Simulation summary

formula & space group & case & method & remark & result & observed \\
\hline
CoF$_4$Sr & I4$_1$/a & - & r2SCAN+U & - & formation energy from the elements -3.27 eV per atom & - \\
calcium metaborate (CaB$_2$O$_4$) & C2/c & - & DFT-r2SCAN & - & bulk elastic modulus 85 GPa & - \\
vanadium(III) bromide (VBr$_3$) & P6$_3$/mcm & - & r2SCAN+rVV10 & - & calculated density 4.33 g cm⁻³; cohesive energy 3.48 eV per atom & VBr3 (R-3): density 4.41 g/cm³ (X-ray density), cohesive energy 3.36 eV per atom (heats of formation) \\
chrisstanleyite Ag$_2$Pd$_3$Se$_4$ & - & - & r2SCAN+rVV10 & - & formation energy from the elements -0.32 eV per atom & - \\
sodium tetrafluoroaurate (NaAuF$_4$) & Pcca & - & DFT-r2SCAN & - & formation energy from the elements -1.85 eV per atom & - \\
BaMoO$_6$Ra$_2$ & I4/m & - & DFT-HSE06 & - & calculated min. direct gap 3.53 eV & - \\
F$_6$MnPd$_2$ & Pbca & - & r2SCAN+U & - & formation energy from the elements -1.94 eV per atom & - \\
NaBF4 & P6222 & - & DFT-r2SCAN & - & bulk elastic modulus 27 GPa & - \\
Au$_3$IrZn$_4$ & I4/mmm & - & DFT-r2SCAN & - & atomic volume 15.0 Å³/atom & - \\
AcCoH6 & R-3m & start: HSE06 & derived from G0W0@HSE06 & - & band gap reduction from HSE06 to G0W0 0.01 eV & - \\
yttrium dioxymonocyanamide (Y$_2$O$_2$(CN$_2$)) & P6$_3$/mmc & - & DFT-PBE & - & calculated min. direct gap 4.01 eV & - \\
GdYMg2Au4 & P4/mmm & - & DFT-r2SCAN & - & atomic volume 20.7 Å³/atom & - \\
Al$_6$Fe$_6$Hf & C2/m & - & DFT-r2SCAN & - & formation energy from the elements -0.32 eV per atom & - \\
Pm2Ac3AsS3 & P3m1 & - & DFT-r2SCAN & - & calculated density 7.09 g cm⁻³; formation energy with respect to competing phases 33 meV per atom; total density of states (TDOS) at E$_F$ 0.45 per eV per atom & - \\
Br$_3$Lu$_3$S$_2$Te & P2$_1$/m & - & r2SCAN+D4 & - & mass of bromine liberated in step 1 relative to initial sample mass 8.4 % & - \\
S$_2$TbTl & R$\bar{3}$m & - & DFT-HSE06 & 4f levels left out & calculated min. direct gap 3.18 eV & - \\